Ni(CH2CHCH2)2 + CH3CH2OH → Ni(CH2CHCH2)(CH3CH2O) + CH3CHCH2 (gas-phase protonolysis) by ωB97X-D3(BJ) -> new Ni–O bond length in the first product 1.74 Å, MBO of the newly formed Ni–O bond in product 1 0.89, Hirshfeld stockholder charge on the first product's nickel atom 0.19 e, r_H–C (new bond in product 2) 1.10 Å, MBO(H–C) for the new bond in the second product 0.96
transition state of the gas-phase ligand exchange Ni(dmap)2 + SiH(CH3)3 → NiH(dmap) + Si(CH3)3(OCH(CH2N(CH3)2)(CH3)), singlet path; dmap: 1-dimethylamino-2-propoxide by ωB97X-D3(BJ) -> bond-breaking Ni···O distance 1.87 Å, Ni-O Mayer bond order (breaking bond) 0.63, bond-breaking Si···H distance 1.69 Å, Si-H Mayer bond order (breaking bond) 0.43, incipient Ni–H bond distance 1.51 Å, Mayer bond index for the forming Ni-H bond 0.51